Calculated properties

Task: estimate the RPBE//r²SCAN+rVV10 result for the etch step Cl(g) → Cl (on its neighbour Si), with none of the surface's bonds parted (the first reaction of Cl• near the Si-Si back bond of (*O)(*Si)(*SiCl)SiCl; O inserted in one of its back bonds) on (2×1)-reconstructed Si(100) carrying one Cl on every dimer atom (1.18 nm² cell) (remark: not checked against measurements; without the halogen atom's spin-orbit coupling).
Answer: adsorption energy before reaction (negative if bound) -0.09 eV